We ran HISS on interstitial C near the interface of HfO2/SiO2 on Si(001) (model 2) (0.1 Å into the amorphous SiO2 from interface 3, the second interface of SiO2 with HfO2, bonded to 2 O + 1 Si at charge +2, bonded to 1 Hf + 1 O + 1 Si at charge -1, Fermi level at the VBM of Si, against graphite) (remark: one site in one model; includes a wider rearrangement of the stack; not checked against measurements) and found that its ΔHf (q = 0) is 4.05 eV and its ΔHf (q = -1) is 5.37 eV.
We ran r2SCAN+rVV10//rev-vdW-DF2 on CH2OH adsorbed on Ru(0001) precovered with 11.8 O per nm² (1.02 nm² cell) (remark: the same calculation in rev-vdW-DF2 missed its lab check on clean surfaces) and found that its reaction energy to form it from the gases CH4, H2O and H2 is 1.29 eV and its adsorption energy difference from the bare surface (positive if weaker) is 0.55 eV.
We ran rev-vdW-DF2 on Al(CH3CH(CH2)CH3)(CH2CHCH2)(ads) on NiAl(100) with outermost Al layer (remark: this method missed its lab check) and found that its formation energy with Al(s), CH4(g) and H2(g) as reference states is 3.35 eV.
We ran r2SCAN+rVV10//rev-vdW-DF2 on CH2CCHCCH2 adsorbed on η2-CuAl(001) terminated by Al and Cu (axes b < c < a) (remark: the same calculation in rev-vdW-DF2 missed its lab check) and found that its E_f (vs. CH4(g), H2(g)) is 6.43 eV.
When O_i defect in amorphous In-Ga oxide, cation ratio In:Ga = 1:1 (at a site where it rests at charge 0 as a peroxide ion, with O bonded to In at 2.17 Å, In at 2.19 Å, and O bonded to Ga at 1.96 Å, Ga at 2.20 Å, In at 2.29 Å, Fermi level at the conduction band minimum, against ½O2) is calculated with HSE06 hybrid DFT (remark: a learned potential made the glass; not checked against measurements, and a related check on crystals missed; one site in one model; includes a lasting rearrangement of the glass), the charged-state formation energy (q = -2) is -0.91 eV.
We ran RPBE//rev-vdW-DF2 on CH2 adsorbed on Ni-terminated δ-Ni2Si(100) (axes b < a < c) precovered with 7.6 CH3 per nm² (1.05 nm² cell) (remark: the same calculation in rev-vdW-DF2 missed its lab check on clean surfaces; the search may have missed a lower arrangement of the layer) and found that its E_f (vs. CH4(g), H2(g)) is 2.57 eV and its adsorption energy difference from the bare surface (positive if weaker) is 1.18 eV.
We ran RPBE//rev-vdW-DF2 on CH2C(O)O adsorbed on the Ir (100) facet (remark: the same calculation in rev-vdW-DF2 missed its lab check) and found that its reaction energy to form it from the gases CH4, H2O and H2 is 3.21 eV.
We ran rev-vdW-DF2 on SiH2I adsorbed on the Si-terminated TaSi2(10-12) surface pre-covered by 7.9 Br nm⁻² (1.53 nm² cell) (remark: this method missed its lab check on clean surfaces; the surface itself rearranges; the layer rearranges into a higher form than its reference, and a lower one may exist; an adsorbed state may be short-lived; the layer has a lower arrangement that the search missed; may include a further rebuilding of the surface) and found that its reaction energy to form it from the gases SiH4, HI and H2 is -0.52 eV and its adsorption energy difference from the bare surface (positive if weaker) is 1.26 eV.